DFT results

lanthanum hafnate (110)/nickel disilicide (110) stack by r2SCAN+rVV10 (remark: this method missed its lab check) -> static permittivity of the film's bulk crystal along the normal 24.9, electronic permittivity of the film's bulk crystal along the normal 4.33
lanthanum oxybromide (001)/platinum(100) stack by r2SCAN+rVV10 (remark: this method missed its lab check) -> static permittivity of the film's bulk crystal along the normal 11.1, electronic permittivity of the film's bulk crystal along the normal 4.27
Cmc21 Si2N2O(010) on phosphorene, which rearranged by r2SCAN+rVV10 (remark: this method missed its lab check) -> static permittivity of the film's bulk crystal along the normal 6.12, electronic permittivity of the film's bulk crystal along the normal 3.27
aluminum nitride (112̄0)/platinum(111) stack by r2SCAN+rVV10 (remark: this method missed its lab check) -> static permittivity of the film's bulk crystal along the normal 7.74, electronic permittivity of the film's bulk crystal along the normal 4.19
Fm-3m CaF2(110) on P42/mnm RuO2(100) by r2SCAN+rVV10 (remark: this method missed its lab check) -> static permittivity of the film's bulk crystal along the normal 7.05, electronic permittivity of the film's bulk crystal along the normal 2.20
lanthanum scandate (100)/iron(110) stack by r2SCAN+rVV10 (remark: this method missed its lab check) -> static permittivity of the film's bulk crystal along the normal 28.2, electronic permittivity of the film's bulk crystal along the normal 4.65
silica(100) [I4̄2d]/1L-MoSe₂ stack by r2SCAN+rVV10 (remark: this method missed its lab check) -> static permittivity of the film's bulk crystal along the normal 3.75, electronic permittivity of the film's bulk crystal along the normal 2.20
orthorhombic strontium zirconate (101)/ruthenium(101̄0) stack by r2SCAN+rVV10 (remark: this method missed its lab check) -> static permittivity of the film's bulk crystal along the normal 32.9, electronic permittivity of the film's bulk crystal along the normal 4.27
calcium hydroxide (0001)/body-centered cubic tungsten(110) stack by r2SCAN+rVV10 (remark: this method missed its lab check) -> static permittivity of the film's bulk crystal along the normal 4.34, electronic permittivity of the film's bulk crystal along the normal 2.49
Fm-3m CaF2(111) on P4/mmm TiAl(001) by r2SCAN+rVV10 (remark: this method missed its lab check) -> static permittivity of the film's bulk crystal along the normal 7.05, electronic permittivity of the film's bulk crystal along the normal 2.20
P31c Si3N4(10-10) on Im-3m Mo(110) by r2SCAN+rVV10 (remark: this method missed its lab check) -> static permittivity of the film's bulk crystal along the normal 7.84, electronic permittivity of the film's bulk crystal along the normal 4.07
lanthanum disilicate (001)/platinum(100) stack by r2SCAN+rVV10 (remark: this method missed its lab check) -> static permittivity of the film's bulk crystal along the normal 10.7, electronic permittivity of the film's bulk crystal along the normal 3.27
bismuth oxychloride (001)/tantalum(110) stack by r2SCAN+rVV10 (remark: this method missed its lab check) -> static permittivity of the film's bulk crystal along the normal 11.8, electronic permittivity of the film's bulk crystal along the normal 4.77
Pbca HfO2(010) on Im-3m Fe(110) by r2SCAN+rVV10 (remark: this method missed its lab check) -> static permittivity of the film's bulk crystal along the normal 22.4, electronic permittivity of the film's bulk crystal along the normal 4.88
P4/nmm LaOF(001) on Fm-3m TiN(100) by r2SCAN+rVV10 (remark: this method missed its lab check) -> static permittivity of the film's bulk crystal along the normal 10.7, electronic permittivity of the film's bulk crystal along the normal 3.15
cubic zirconia(111)/1L-ZrS₂ stack by r2SCAN+rVV10 (remark: this method missed its lab check) -> static permittivity of the film's bulk crystal along the normal 37.8, electronic permittivity of the film's bulk crystal along the normal 5.33
Fm-3m BaF2(111) on P63/mmc Ti(0001) by r2SCAN+rVV10 (remark: this method missed its lab check) -> static permittivity of the film's bulk crystal along the normal 7.33, electronic permittivity of the film's bulk crystal along the normal 2.30
yttrium oxyfluoride (011̄2)/tungsten mononitride (0001) stack by r2SCAN+rVV10 (remark: this method missed its lab check) -> static permittivity of the film's bulk crystal along the normal 12.1, electronic permittivity of the film's bulk crystal along the normal 3.31
yttrium scandate (001)/tungsten carbide (101̄1) stack by r2SCAN+rVV10 (remark: this method missed its lab check) -> static permittivity of the film's bulk crystal along the normal 23.9, electronic permittivity of the film's bulk crystal along the normal 4.44
lanthanum oxyorthosilicate (100)/tungsten disilicide (001) stack by r2SCAN+rVV10 (remark: this method missed its lab check) -> static permittivity of the film's bulk crystal along the normal 13.4, electronic permittivity of the film's bulk crystal along the normal 3.68
strontium fluoride (111)/nickel(111) stack by r2SCAN+rVV10 (remark: this method missed its lab check) -> static permittivity of the film's bulk crystal along the normal 6.49, electronic permittivity of the film's bulk crystal along the normal 2.18
hexagonal boron nitride (0001)/rock-salt niobium nitride (100) stack by r2SCAN+rVV10 (remark: this method missed its lab check) -> static permittivity of the film's bulk crystal along the normal 3.34, electronic permittivity of the film's bulk crystal along the normal 2.77
Pnma LaLuO3(111) on P63/mmc Ru(10-11) by r2SCAN+rVV10 (remark: this method missed its lab check) -> static permittivity of the film's bulk crystal along the normal 28.1, electronic permittivity of the film's bulk crystal along the normal 4.44
calcium fluoride (110)/iridium oxide (100) stack by r2SCAN+rVV10 (remark: this method missed its lab check) -> static permittivity of the film's bulk crystal along the normal 7.05, electronic permittivity of the film's bulk crystal along the normal 2.20